DFT results

We ran r²SCAN ΔSCF on r²SCAN+rVV10 geometries on a surface W atom (bonded to 10 W, and to Ge of the adsorbate; 0.1 Å above the adsorbate-free surface's top heavy atom) beside reacted GeH4 (split into GeH (on W) and 3 × H (on W)) on uncovered (110) face of tungsten (coverage = 0.88/nm2) (remark: its lab check passed, but had no case like this; other products may be lower) and found that its W 4f7/2 binding energy (referenced to the Fermi level, calibrated to one measured line) is 31.22 eV, its W 4f7/2 chemical shift referenced to the substrate's own W 4f7/2 line is -0.17 eV, its initial-state component of the W 4f7/2 binding energy shift with respect to the substrate line is 0.03 eV and its final-state component of the W 4f7/2 CLS (referenced to the substrate line) is -0.20 eV. When the mean line of the regular W atoms inside the electrode in a stack of amorphous HfO2 film with W(110) top and bottom electrodes and 6.2 × 10¹⁴ cm⁻² of extra oxygen is calculated with PBEsol ΔSCF on r²SCAN geometries (remark: one small model of the interface; the stack has a lower, rebuilt form), the W 4f7/2 binding energy relative to the Fermi level, calibrated to one measured line is 31.13 eV. We ran PBEsol ΔSCF on r²SCAN geometries on the mean line of the regular W atoms inside the electrode in a stack of W(001)/o-Hf0.5Zr0.5O2/W(001) capacitor (remark: one small model of the interface) and found that its W 4f7/2 binding energy relative to the Fermi level, calibrated to one measured line is 31.04 eV. When a W atom (bonded to 6 C) of intact adsorbed W(CO)6 on bare α-Al2O3 (0001) substrate (coverage = 0.73/nm2) is calculated with HSE06 ΔSCF on r²SCAN+rVV10 geometries (remark: its lab check passed, but had no case like this; its calibration, in a metal, may not carry over; less sure, as electrons probably drifted into a level that the hole pulls down; less sure for a transition metal in a compound), the W 4f7/2 binding energy (referenced to the vacuum level of the adsorbate-free surface, calibrated to one measured line) is 39.06 eV.